Calculated properties

Crystal; Symmetry; Method; Remark; Result
HfNi5; Cmmm; HSE06; without LO-TO splitting; highest phonon wavenumber at q = 0 (without LO–TO splitting) 259 cm^-1
cesium actinium telluride (CsAcTe2); R-3m; optB88-vdW; -; mean atomic volume 45.7 Å3/atom
Cs2LaBiTe4; P2/m; GGA-PBEsol; -; mean atomic volume 40.8 Å3/atom
Fe2AlSi; P4/mmm; HSE06; -; ΔH_f 0.04 eV per atom